{"compound": "a-InGaZnO4 (low density, 5.24 g/cc)", "system": "O atom (neighbours Ga at 1.82 Å (which has 4 O), In at 2.16 Å (5 O), In at 2.19 Å (6 O); 3.47 Å from the defect) at an O vacancy with one H 2.3 Å away (charge +1; as H on metal; the missing O was bonded to 1 In, 1 Ga and 1 Zn; the metals nearest to the vacant site are In at 2.1 Å, Zn at 2.4 Å, Ga at 3.3 Å, In at 3.5 Å and Zn at 3.7 Å)", "method": "r²SCAN", "remark": "not checked against measurements; a learned potential made the glass; includes a lasting rearrangement of the glass; without the cell's charged background, about 0.2 eV higher per unit of positive charge; with the core hole its sign may differ", "initial-state O 1s binding-energy shift (relative to its element's mean in the defect-free film) [eV]": -0.26, "initial-state O 1s binding-energy shift (relative to the same atom without the defect) [eV]": -0.61}
{"compound": "gaseous ScCl2(NHtBu)", "system": "name: (tert-butylamido)dichloroscandium", "method": "binary-encounter-Bethe (BEB) theory on Hartree-Fock orbitals with an ωB97M-V threshold", "remark": "not checked against measurements", "electron-impact ionization rate coefficient (Maxwellian electrons, kT = 2 eV) [m³/s]": 4e-16, "electron-impact ionization rate coefficient (Maxwellian electrons, kT = 3 eV) [m³/s]": 3.6e-15, "electron-impact ionization rate coefficient (Maxwellian electrons, kT = 5 eV) [m³/s]": 2.6e-14, "electron-impact ionization rate coefficient (Maxwellian electrons, kT = 10 eV) [m³/s]": 1.4e-13}
{"compound": "hydrogenated amorphous silicon carbide (SiC:H) with 42% H (modelled as Si40C44H60)", "system": "reaction Si-C + HCl → Si-Cl + H-C of one molecule with one Si-C bond, at one 1.88 Å bond picked for a low transition state, with the attacked Si bonded to 3 C and 1 Si, and the leaving C to 2 H and 2 Si at angles of 111°, 111° and 112° to the bond", "method": "r2SCAN+rVV10", "remark": "this method missed its lab check on reaction energies; the glass is a bond-switching model", "free energy of reaction (each gas at 1 bar, 25 °C) [eV]": -0.11, "free energy of reaction (each gas at 1 bar, 400 °C) [eV]": 0.44, "free energy of reaction (each gas at 1 bar, 900 °C) [eV]": 1.16}
{"compound": "V_N–O complex near the pseudomorphic Al0.25Ga0.75N/GaN(0001) interface", "system": "1.0 Å into the Al0.25Ga0.75N from interface 1, the Ga face, (0001), of GaN against Al0.25Ga0.75N", "method": "HSE", "remark": "one site in one model; not checked against measurements", "binding energy (positive if bound) relative to a free O atom (charge +1 before and after) [eV]": 7.85, "binding energy (positive if bound) relative to a free O atom (Fermi level at the VBM of GaN) [eV]": 6.91, "binding energy (positive if bound) relative to a free O atom (Fermi level at mid-gap of GaN) [eV]": 7.85, "binding energy (positive if bound) relative to a free O atom (Fermi level at the CBM of GaN) [eV]": 7.77}
{"compound": "amorphous InGaZnO_x (In/Ga/Zn molar ratio 1/1/2)", "system": "O atom (neighbours Zn at 1.83 Å (which has 3 O), Ga at 1.86 Å (4 O), Ga at 1.91 Å (4 O); 3.4 Å from the defect) at an O vacancy (charge +2; the missing O was bonded to 2 In and 2 Zn; nearest metals Zn at 1.8 Å, In at 2.3 Å, In at 2.3 Å, Zn at 2.8 Å and Ga at 3.3 Å)", "method": "HSE06 on r2SCAN geometries", "remark": "such values missed their lab check; a learned potential made the glass", "quadrupole coupling C_Q of ¹⁷O [MHz]": 3.17, "field-gradient asymmetry η": 0.42}
{"compound": "an extra Rh atom in amorphous Al3O3N", "system": "charge +1, mean over cells", "method": "r²SCAN", "remark": "a learned potential made the glass", "Bader charge of Rh (at the start of migration) [e]": 0.05, "net spin moment (at the start of migration) [μB]": 0.0, "distance from Rh to its nearest atom (at the start of migration) [Å]": 2.08, "strain energy of the glass (at the start of migration) [eV]": 2.44}
{"compound": "α-GaN", "system": "(Mn_{Ga}–V_{N}) defect complex, total magnetic moment 4 μB for q = +1 and 5 μB for q = 0, metastable configuration at q = +1", "method": "DD-r2SCAN", "remark": "such barriers missed their lab check, and real ones can be far lower", "classical capture barrier from the configuration-coordinate curves (electron capture at charge +1) [eV]": 1.11, "Marcus capture barrier (electron capture at charge +1) [eV]": 1.51, "Marcus capture barrier (hole capture at charge 0) [eV]": 0.04}
{"compound": "c-Si", "system": "(Pt_{Si}–Sn_{Si}) defect complex, Q = +1, S = 1/2, point group ~Cs", "method": "PBEsol on HSE06 geometries", "net spin on all the Pt atoms [electrons]": 0.15, "net spin on all the Si atoms [electrons]": 0.84, "net spin on all the Sn atoms [electrons]": 0.01}
{"compound": "SiGe (F-43m) with V on 3.12% of the Si sites (7.3×10²⁰ cm⁻³)", "system": "ordered alloy, periodic array of neutral dopants, at the undoped r2SCAN lattice, no spin-orbit coupling", "method": "HSE06 on r2SCAN geometries", "remark": "not checked against measurements", "Fermi level below the valence band edge (undoped host with as many holes in rigid bands) [eV]": 0.291, "density of states at the Fermi level (undoped host with as many holes in rigid bands) [per eV per cm³]": 4e+21}
{"compound": "aqueous Ga(OH)2(H2O)-AsH2 + HF reaction (Ga–As cleavage, GaAs cluster model)", "system": "2 additional explicit water molecules, 1 M etchant, pathway in which the metal first binds the incoming group", "method": "B3LYP-D4/C-PCM", "remark": "this method missed its lab check; the metal has fewer neighbors than in many solids, so may react far more easily than its film; the metal may hold too few waters; ωB97M-V's barriers on metals are below measured ones", "Gibbs energy rise at 25 °C (between the two points that set ωB97M-V's barrier) [kJ/mol]": 70.2}
{"compound": "alpha-quartz GeO2", "system": "(Al_{Ge}–H_{i}) defect complex, ground-state configuration in each charge state", "method": "DD-r2SCAN", "remark": "not checked against measurements", "relaxation volume (charge 0) [Å³]": 5.2, "slope of the formation energy with tensile biaxial strain in the (001) plane (charge 0) [meV/%]": -20, "slope of the formation energy with tensile strain under uniaxial stress along [100] (charge 0, minimum over orientations) [meV/%]": -24, "slope of the formation energy with tensile strain under uniaxial stress along [100] (charge 0, maximum over orientations) [meV/%]": 12}
{"compound": "the reaction CH3CH2OH* → CH3CH2O* + H* on Ru(0001) precovered with 1.9 (MeCp) per nm²", "system": "1.59 nm² cell", "method": "rev-vdW-DF2", "O-H distance in the transition state (breaking bond) [Å]": 1.41, "magnitude of the transition state's imaginary frequency (rigid slab) [cm-1]": 1138, "net Bader charge on the adsorbate in the transition state [e]": -0.40, "zero-point correction to the forward barrier [eV]": -0.23}